Computed values

Calculations on gaseous LaHCl2 (name: dichlorohydridolanthanum) with binary-encounter-Bethe (BEB) theory on G0W0 levels//ωB97X-D3(BJ) (remark: not checked against measurements) yield an electron-impact ionization rate constant (Maxwellian EEDF, T_e = 2 eV) of 5.1e-16 m³/s, an electron-impact ionization rate constant (Maxwellian EEDF, T_e = 3 eV) of 4e-15 m³/s, an electron-impact ionization rate constant (Maxwellian EEDF, T_e = 5 eV) of 2.4e-14 m³/s and an electron-impact ionization rate constant (Maxwellian EEDF, T_e = 10 eV) of 1.1e-13 m³/s.
Calculations on gaseous Sb(SiH3)2 (name: bis(silyl)antimony) with binary-encounter-Bethe (BEB) theory on G0W0 levels//ωB97X-D3(BJ) (remark: not checked against measurements) yield an electron-impact ionization rate constant (Maxwellian EEDF, T_e = 2 eV) of 8.5e-16 m³/s, an electron-impact ionization rate constant (Maxwellian EEDF, T_e = 3 eV) of 5.7e-15 m³/s, an electron-impact ionization rate constant (Maxwellian EEDF, T_e = 5 eV) of 3.1e-14 m³/s and an electron-impact ionization rate constant (Maxwellian EEDF, T_e = 10 eV) of 1.3e-13 m³/s.
With binary-encounter-Bethe (BEB) theory on G0W0 levels//ωB97X-D3(BJ), we obtain for gaseous HfF4(py) (name: tetrafluoro(pyridine)hafnium) (remark: not checked against measurements) an electron-impact ionization rate constant (Maxwellian EEDF, T_e = 2 eV) of 1.9e-16 m³/s, an electron-impact ionization rate constant (Maxwellian EEDF, T_e = 3 eV) of 2.1e-15 m³/s, an electron-impact ionization rate constant (Maxwellian EEDF, T_e = 5 eV) of 1.8e-14 m³/s and an electron-impact ionization rate constant (Maxwellian EEDF, T_e = 10 eV) of 1.1e-13 m³/s.
Calculations on gaseous RhBr(CO)2 (name: bromodicarbonylrhodium) with binary-encounter-Bethe (BEB) theory on G0W0 levels//ωB97X-D3(BJ) (remark: not checked against measurements) yield an electron-impact ionization rate constant (Maxwellian EEDF, T_e = 2 eV) of 5.7e-16 m³/s, an electron-impact ionization rate constant (Maxwellian EEDF, T_e = 3 eV) of 4.2e-15 m³/s, an electron-impact ionization rate constant (Maxwellian EEDF, T_e = 5 eV) of 2.4e-14 m³/s and an electron-impact ionization rate constant (Maxwellian EEDF, T_e = 10 eV) of 1.2e-13 m³/s.
Calculations on gaseous AlCl2(NSi2H6) (name: dichloro(disilylamido)aluminium) with binary-encounter-Bethe (BEB) theory on G0W0 levels//ωB97X-D3(BJ) (remark: not checked against measurements) yield an electron-impact ionization rate constant (Maxwellian EEDF, T_e = 2 eV) of 3.3e-16 m³/s, an electron-impact ionization rate constant (Maxwellian EEDF, T_e = 3 eV) of 3.4e-15 m³/s, an electron-impact ionization rate constant (Maxwellian EEDF, T_e = 5 eV) of 2.6e-14 m³/s and an electron-impact ionization rate constant (Maxwellian EEDF, T_e = 10 eV) of 1.4e-13 m³/s.
Calculations on gaseous CHF2Cl (name: chlorodifluoromethane) with binary-encounter-Bethe (BEB) theory on G0W0 levels//ωB97X-D3(BJ) (remark: not checked against measurements) yield an electron-impact ionization rate constant (Maxwellian EEDF, T_e = 2 eV) of 5.4e-17 m³/s, an electron-impact ionization rate constant (Maxwellian EEDF, T_e = 3 eV) of 6.5e-16 m³/s, an electron-impact ionization rate constant (Maxwellian EEDF, T_e = 5 eV) of 5.8e-15 m³/s and an electron-impact ionization rate constant (Maxwellian EEDF, T_e = 10 eV) of 3.8e-14 m³/s.
Calculations on gaseous Ge(hmds) (name: (bis(trimethylsilyl)amido)germanium) with binary-encounter-Bethe (BEB) theory on G0W0 levels//ωB97X-D3(BJ) (remark: not checked against measurements) yield an electron-impact ionization rate constant (Maxwellian EEDF, T_e = 2 eV) of 1.9e-15 m³/s, an electron-impact ionization rate constant (Maxwellian EEDF, T_e = 3 eV) of 1e-14 m³/s, an electron-impact ionization rate constant (Maxwellian EEDF, T_e = 5 eV) of 5.5e-14 m³/s and an electron-impact ionization rate constant (Maxwellian EEDF, T_e = 10 eV) of 2.5e-13 m³/s.
Calculations on gaseous SnMeCl3 (name: trichloro(methyl)tin) with binary-encounter-Bethe (BEB) theory on G0W0 levels//ωB97X-D3(BJ) (remark: not checked against measurements) yield an electron-impact ionization rate constant (Maxwellian EEDF, T_e = 2 eV) of 2.7e-16 m³/s, an electron-impact ionization rate constant (Maxwellian EEDF, T_e = 3 eV) of 2.8e-15 m³/s, an electron-impact ionization rate constant (Maxwellian EEDF, T_e = 5 eV) of 2.1e-14 m³/s and an electron-impact ionization rate constant (Maxwellian EEDF, T_e = 10 eV) of 1.2e-13 m³/s.
With binary-encounter-Bethe (BEB) theory on G0W0 levels//ωB97X-D3(BJ), we obtain for gaseous MoF3 (name: molybdenum trifluoride) (remark: not checked against measurements) an electron-impact ionization rate constant (Maxwellian EEDF, T_e = 2 eV) of 1.3e-16 m³/s, an electron-impact ionization rate constant (Maxwellian EEDF, T_e = 3 eV) of 1.1e-15 m³/s, an electron-impact ionization rate constant (Maxwellian EEDF, T_e = 5 eV) of 7.7e-15 m³/s and an electron-impact ionization rate constant (Maxwellian EEDF, T_e = 10 eV) of 4.5e-14 m³/s.
With binary-encounter-Bethe (BEB) theory on G0W0 levels//ωB97X-D3(BJ), we obtain for gaseous Ca(O2CH) (name: (formato)calcium) (remark: not checked against measurements) an electron-impact ionization rate constant (Maxwellian EEDF, T_e = 2 eV) of 2.7e-15 m³/s, an electron-impact ionization rate constant (Maxwellian EEDF, T_e = 3 eV) of 9.4e-15 m³/s, an electron-impact ionization rate constant (Maxwellian EEDF, T_e = 5 eV) of 3.1e-14 m³/s and an electron-impact ionization rate constant (Maxwellian EEDF, T_e = 10 eV) of 9.5e-14 m³/s.
Calculations on gaseous SnPhCl3 (name: trichloro(phenyl)tin) with binary-encounter-Bethe (BEB) theory on G0W0 levels//ωB97X-D3(BJ) (remark: not checked against measurements) yield an electron-impact ionization rate constant (Maxwellian EEDF, T_e = 2 eV) of 5.9e-16 m³/s, an electron-impact ionization rate constant (Maxwellian EEDF, T_e = 3 eV) of 5.3e-15 m³/s, an electron-impact ionization rate constant (Maxwellian EEDF, T_e = 5 eV) of 3.6e-14 m³/s and an electron-impact ionization rate constant (Maxwellian EEDF, T_e = 10 eV) of 1.9e-13 m³/s.
With binary-encounter-Bethe (BEB) theory on G0W0 levels//ωB97X-D3(BJ), we obtain for gaseous RhMeCl (name: chloro(methyl)rhodium) (remark: not checked against measurements) an electron-impact ionization rate constant (Maxwellian EEDF, T_e = 2 eV) of 5.8e-16 m³/s, an electron-impact ionization rate constant (Maxwellian EEDF, T_e = 3 eV) of 4.1e-15 m³/s, an electron-impact ionization rate constant (Maxwellian EEDF, T_e = 5 eV) of 2.4e-14 m³/s and an electron-impact ionization rate constant (Maxwellian EEDF, T_e = 10 eV) of 1.1e-13 m³/s.
Calculations on gaseous SnI4 (name: tin tetraiodide) with binary-encounter-Bethe (BEB) theory on G0W0 levels//ωB97X-D3(BJ) (remark: not checked against measurements) yield an electron-impact ionization rate constant (Maxwellian EEDF, T_e = 2 eV) of 1.3e-15 m³/s, an electron-impact ionization rate constant (Maxwellian EEDF, T_e = 3 eV) of 9.9e-15 m³/s, an electron-impact ionization rate constant (Maxwellian EEDF, T_e = 5 eV) of 5.5e-14 m³/s and an electron-impact ionization rate constant (Maxwellian EEDF, T_e = 10 eV) of 2.4e-13 m³/s.
With binary-encounter-Bethe (BEB) theory on G0W0 levels//ωB97X-D3(BJ), we obtain for gaseous Ru(OH)4 (name: tetrahydroxoruthenium) (remark: not checked against measurements) an electron-impact ionization rate constant (Maxwellian EEDF, T_e = 2 eV) of 3e-16 m³/s, an electron-impact ionization rate constant (Maxwellian EEDF, T_e = 3 eV) of 2.5e-15 m³/s, an electron-impact ionization rate constant (Maxwellian EEDF, T_e = 5 eV) of 1.7e-14 m³/s and an electron-impact ionization rate constant (Maxwellian EEDF, T_e = 10 eV) of 8.9e-14 m³/s.
With binary-encounter-Bethe (BEB) theory on G0W0 levels//ωB97X-D3(BJ), we obtain for gaseous MnI(CO)5 (name: pentacarbonyliodomanganese) (remark: not checked against measurements) an electron-impact ionization rate constant (Maxwellian EEDF, T_e = 2 eV) of 9.3e-16 m³/s, an electron-impact ionization rate constant (Maxwellian EEDF, T_e = 3 eV) of 5.9e-15 m³/s, an electron-impact ionization rate constant (Maxwellian EEDF, T_e = 5 eV) of 3.2e-14 m³/s and an electron-impact ionization rate constant (Maxwellian EEDF, T_e = 10 eV) of 1.6e-13 m³/s.
With binary-encounter-Bethe (BEB) theory on Hartree-Fock orbitals with an ωB97M-V threshold, we obtain for gaseous ZrCl(OMe)3 (name: chlorotrimethoxozirconium) (remark: not checked against measurements) an electron-impact ionization rate constant (Maxwellian EEDF, T_e = 2 eV) of 2.7e-16 m³/s, an electron-impact ionization rate constant (Maxwellian EEDF, T_e = 3 eV) of 2.7e-15 m³/s and an electron-impact ionization rate constant (Maxwellian EEDF, T_e = 5 eV) of 2e-14 m³/s.
With binary-encounter-Bethe (BEB) theory on G0W0 levels//ωB97X-D3(BJ), we obtain for gaseous HfMe2 (name: dimethylhafnium) (remark: not checked against measurements; the spin-orbit correction may lower a closed shell slightly too much) an electron-impact ionization rate constant (Maxwellian EEDF, T_e = 2 eV) of 2e-15 m³/s, an electron-impact ionization rate constant (Maxwellian EEDF, T_e = 3 eV) of 9e-15 m³/s, an electron-impact ionization rate constant (Maxwellian EEDF, T_e = 5 eV) of 3.6e-14 m³/s and an electron-impact ionization rate constant (Maxwellian EEDF, T_e = 10 eV) of 1.3e-13 m³/s.
With binary-encounter-Bethe (BEB) theory on G0W0 levels//ωB97X-D3(BJ), we obtain for gaseous NbF5(py) (name: pentafluoro(pyridine)niobium) (remark: not checked against measurements) an electron-impact ionization rate constant (Maxwellian EEDF, T_e = 2 eV) of 1.9e-16 m³/s, an electron-impact ionization rate constant (Maxwellian EEDF, T_e = 3 eV) of 2.1e-15 m³/s, an electron-impact ionization rate constant (Maxwellian EEDF, T_e = 5 eV) of 1.8e-14 m³/s and an electron-impact ionization rate constant (Maxwellian EEDF, T_e = 10 eV) of 1.2e-13 m³/s.
With binary-encounter-Bethe (BEB) theory on Hartree-Fock orbitals with an ωB97M-V threshold, we obtain for gaseous Rh(iPr-amd)(C2H4) (name: (N,N'-diisopropylacetamidinato)(ethylene)rhodium) (remark: not checked against measurements) an electron-impact ionization rate constant (Maxwellian EEDF, T_e = 2 eV) of 1.5e-15 m³/s, an electron-impact ionization rate constant (Maxwellian EEDF, T_e = 3 eV) of 8.8e-15 m³/s, an electron-impact ionization rate constant (Maxwellian EEDF, T_e = 5 eV) of 4.9e-14 m³/s and an electron-impact ionization rate constant (Maxwellian EEDF, T_e = 10 eV) of 2.5e-13 m³/s.
Calculations on gaseous PtHMe(cod) (name: (1,5-cyclooctadiene)hydrido(methyl)platinum) with binary-encounter-Bethe (BEB) theory on G0W0 levels//ωB97X-D3(BJ) (remark: not checked against measurements) yield an electron-impact ionization rate constant (Maxwellian EEDF, T_e = 2 eV) of 1.4e-15 m³/s, an electron-impact ionization rate constant (Maxwellian EEDF, T_e = 3 eV) of 9.5e-15 m³/s, an electron-impact ionization rate constant (Maxwellian EEDF, T_e = 5 eV) of 5.4e-14 m³/s and an electron-impact ionization rate constant (Maxwellian EEDF, T_e = 10 eV) of 2.5e-13 m³/s.
Calculations on gaseous ZrMe(OMe) (name: methoxo(methyl)zirconium) with binary-encounter-Bethe (BEB) theory on G0W0 levels//ωB97X-D3(BJ) (remark: not checked against measurements; a ground state's spin is unsure) yield an electron-impact ionization rate constant (Maxwellian EEDF, T_e = 2 eV) of 2e-15 m³/s, an electron-impact ionization rate constant (Maxwellian EEDF, T_e = 3 eV) of 8.8e-15 m³/s, an electron-impact ionization rate constant (Maxwellian EEDF, T_e = 5 eV) of 3.6e-14 m³/s and an electron-impact ionization rate constant (Maxwellian EEDF, T_e = 10 eV) of 1.3e-13 m³/s.
With binary-encounter-Bethe (BEB) theory on G0W0 levels//ωB97X-D3(BJ), we obtain for gaseous HOCH2CH2OH (name: ethylene glycol) (remark: not checked against measurements) an electron-impact ionization rate constant (Maxwellian EEDF, T_e = 2 eV) of 1.2e-16 m³/s, an electron-impact ionization rate constant (Maxwellian EEDF, T_e = 3 eV) of 1.2e-15 m³/s, an electron-impact ionization rate constant (Maxwellian EEDF, T_e = 5 eV) of 9.2e-15 m³/s and an electron-impact ionization rate constant (Maxwellian EEDF, T_e = 10 eV) of 5.5e-14 m³/s.
Calculations on gaseous SiF2(NH2)2 (name: diaminodifluorosilane) with binary-encounter-Bethe (BEB) theory on G0W0 levels//ωB97X-D3(BJ) (remark: not checked against measurements) yield an electron-impact ionization rate constant (Maxwellian EEDF, T_e = 2 eV) of 1.2e-16 m³/s, an electron-impact ionization rate constant (Maxwellian EEDF, T_e = 3 eV) of 1.1e-15 m³/s, an electron-impact ionization rate constant (Maxwellian EEDF, T_e = 5 eV) of 8.7e-15 m³/s and an electron-impact ionization rate constant (Maxwellian EEDF, T_e = 10 eV) of 5.4e-14 m³/s.
Calculations on gaseous Rh(EtCp)(CO) (name: carbonyl(ethylcyclopentadienyl)rhodium) with binary-encounter-Bethe (BEB) theory on G0W0 levels//ωB97X-D3(BJ) (remark: not checked against measurements; a ground state's spin is unsure) yield an electron-impact ionization rate constant (Maxwellian EEDF, T_e = 2 eV) of 1.8e-15 m³/s, an electron-impact ionization rate constant (Maxwellian EEDF, T_e = 3 eV) of 9.7e-15 m³/s, an electron-impact ionization rate constant (Maxwellian EEDF, T_e = 5 eV) of 4.8e-14 m³/s and an electron-impact ionization rate constant (Maxwellian EEDF, T_e = 10 eV) of 2.1e-13 m³/s.
With binary-encounter-Bethe (BEB) theory on G0W0 levels//ωB97X-D3(BJ), we obtain for gaseous ZnMe(SH) (name: methyl(sulfanyl)zinc) (remark: not checked against measurements) an electron-impact ionization rate constant (Maxwellian EEDF, T_e = 2 eV) of 3.6e-16 m³/s, an electron-impact ionization rate constant (Maxwellian EEDF, T_e = 3 eV) of 2.7e-15 m³/s, an electron-impact ionization rate constant (Maxwellian EEDF, T_e = 5 eV) of 1.6e-14 m³/s and an electron-impact ionization rate constant (Maxwellian EEDF, T_e = 10 eV) of 7.9e-14 m³/s.
Calculations on gaseous ZrCl(NH2) (name: amidochlorozirconium) with binary-encounter-Bethe (BEB) theory on G0W0 levels//ωB97X-D3(BJ) (remark: not checked against measurements; a ground state's spin is unsure) yield an electron-impact ionization rate constant (Maxwellian EEDF, T_e = 2 eV) of 1.3e-15 m³/s, an electron-impact ionization rate constant (Maxwellian EEDF, T_e = 3 eV) of 6.6e-15 m³/s, an electron-impact ionization rate constant (Maxwellian EEDF, T_e = 5 eV) of 2.9e-14 m³/s and an electron-impact ionization rate constant (Maxwellian EEDF, T_e = 10 eV) of 1.1e-13 m³/s.
Calculations on gaseous TaH5 (name: tantalum pentahydride) with binary-encounter-Bethe (BEB) theory on G0W0 levels//ωB97X-D3(BJ) (remark: not checked against measurements) yield an electron-impact ionization rate constant (Maxwellian EEDF, T_e = 2 eV) of 2.2e-16 m³/s, an electron-impact ionization rate constant (Maxwellian EEDF, T_e = 3 eV) of 2e-15 m³/s, an electron-impact ionization rate constant (Maxwellian EEDF, T_e = 5 eV) of 1.3e-14 m³/s and an electron-impact ionization rate constant (Maxwellian EEDF, T_e = 10 eV) of 6.4e-14 m³/s.
Calculations on gaseous InMe2(nPr) (name: dimethyl(propyl)indium) with binary-encounter-Bethe (BEB) theory on G0W0 levels//ωB97X-D3(BJ) (remark: not checked against measurements) yield an electron-impact ionization rate constant (Maxwellian EEDF, T_e = 2 eV) of 6.3e-16 m³/s, an electron-impact ionization rate constant (Maxwellian EEDF, T_e = 3 eV) of 4.7e-15 m³/s, an electron-impact ionization rate constant (Maxwellian EEDF, T_e = 5 eV) of 2.9e-14 m³/s and an electron-impact ionization rate constant (Maxwellian EEDF, T_e = 10 eV) of 1.5e-13 m³/s.
With binary-encounter-Bethe (BEB) theory on G0W0 levels//ωB97X-D3(BJ), we obtain for gaseous CrO2(OH)(OiPr) (name: hydroxo(isopropoxo)dioxochromium) (remark: not checked against measurements) an electron-impact ionization rate constant (Maxwellian EEDF, T_e = 2 eV) of 2e-16 m³/s, an electron-impact ionization rate constant (Maxwellian EEDF, T_e = 3 eV) of 2.2e-15 m³/s, an electron-impact ionization rate constant (Maxwellian EEDF, T_e = 5 eV) of 1.7e-14 m³/s and an electron-impact ionization rate constant (Maxwellian EEDF, T_e = 10 eV) of 1.1e-13 m³/s.
Calculations on gaseous ZnH(NMe2) (name: (dimethylamido)hydridozinc) with binary-encounter-Bethe (BEB) theory on G0W0 levels//ωB97X-D3(BJ) (remark: not checked against measurements) yield an electron-impact ionization rate constant (Maxwellian EEDF, T_e = 2 eV) of 4.8e-16 m³/s, an electron-impact ionization rate constant (Maxwellian EEDF, T_e = 3 eV) of 3e-15 m³/s, an electron-impact ionization rate constant (Maxwellian EEDF, T_e = 5 eV) of 1.7e-14 m³/s and an electron-impact ionization rate constant (Maxwellian EEDF, T_e = 10 eV) of 8.3e-14 m³/s.
Calculations on gaseous Al(OH)3 (name: trihydroxoaluminium) with binary-encounter-Bethe (BEB) theory on G0W0 levels//ωB97X-D3(BJ) (remark: not checked against measurements) yield an electron-impact ionization rate constant (Maxwellian EEDF, T_e = 2 eV) of 9e-17 m³/s, an electron-impact ionization rate constant (Maxwellian EEDF, T_e = 3 eV) of 1e-15 m³/s, an electron-impact ionization rate constant (Maxwellian EEDF, T_e = 5 eV) of 8.2e-15 m³/s and an electron-impact ionization rate constant (Maxwellian EEDF, T_e = 10 eV) of 4.9e-14 m³/s.
With binary-encounter-Bethe (BEB) theory on G0W0 levels//ωB97X-D3(BJ), we obtain for gaseous Y(iPr-fmd) (name: (N,N'-diisopropylformamidinato)yttrium) (remark: not checked against measurements) an electron-impact ionization rate constant (Maxwellian EEDF, T_e = 2 eV) of 7.4e-15 m³/s, an electron-impact ionization rate constant (Maxwellian EEDF, T_e = 3 eV) of 2.5e-14 m³/s, an electron-impact ionization rate constant (Maxwellian EEDF, T_e = 5 eV) of 8.4e-14 m³/s and an electron-impact ionization rate constant (Maxwellian EEDF, T_e = 10 eV) of 2.9e-13 m³/s.